DFT results

- CaCdK2Sb2 (P-4m2): r2SCAN+rVV10 volume 34.0 Å³/atom
- Pd4PtAu7 (P-3m1): r2SCAN electrons per atom (filled shells, Pd 4d) 9.4, band centre from the Fermi level (filled shells, Pd 4d) -2.09 eV, electrons per atom (filled shells, Pt 5d) 9.0, band centre from the Fermi level (filled shells, Pt 5d) -2.66 eV, electrons per atom (filled shells, Au 5d) 9.7, band centre from the Fermi level (filled shells, Au 5d) -4.12 eV